Calculated properties

4H-silicon carbide, oxygen substituting for carbon complexed with sulfur substituting for carbon, 4H polytype, charge 0, on the C site with 4 Si at 1.89 Å and the C site with 4 Si at 1.88 to 1.90 Å by DFT (r2SCAN) (remark: such values missed their lab check; the frozen core may make Si's shifts 10 to 20% too large) -> Si 2p binding energy shift relative to defect-free bulk in the initial-state approximation (single atom 1.8 Å from the defect centre) -0.15 eV, Si 2p binding energy shift relative to defect-free bulk in the initial-state approximation (single atom 2.2 Å from the defect centre) 0.61 eV, initial-state ΔEB(Si 2p), defective minus perfect crystal, for a single atom 2.6 Å from the defect centre (lower signed value of 2 site types there) 0.29 eV, initial-state Si 2p core-level binding energy shift relative to the pristine crystal for an atom 2.6 Å from the defect center (higher value of 2 inequivalent site types at that distance) 0.54 eV, Si 2p binding energy shift relative to defect-free bulk in the initial-state approximation (single atom 2.9 Å from the defect centre) -0.55 eV, Si 2p binding energy shift relative to defect-free bulk in the initial-state approximation (single atom 3.1 Å from the defect centre) 0.06 eV
α-cristobalite SiO2(101) with a single-silanol density of 4.9 nm⁻², band of the O-H stretch of weakly hydrogen-bonded OH bonded to Si (the higher in wavenumber of 2 such; 2 modes per cell) at the reacting site before the step O-H* + SiMe3(NEt2) → O-SiMe2(NEt2)* + CH4, 1.6 nm² cell by rev-vdW-DF2 (remark: not checked against measurements) -> surface-normal component of the infrared intensity per cell 5.5 km/mol